CdCl2 (R-3m) was studied in GLLB-SC (remark: doubtful), where its hole conductivity effective mass (directional harmonic mean) equals 1.465 m₀.
Within GGA-PBE, YGaAlN3 (Cm) is found to have a hole conductivity effective mass (directional harmonic mean) of 3.211 m₀.
Within r²SCAN, CdPb3S2Se2 (I4/mmm) is found to have a hole conductivity effective mass (directional harmonic mean) of 0.134 m₀.
Al4As3F3 (Cm) was studied in GGA-PBE, where its hole conductivity effective mass (directional harmonic mean) equals 0.303 m₀.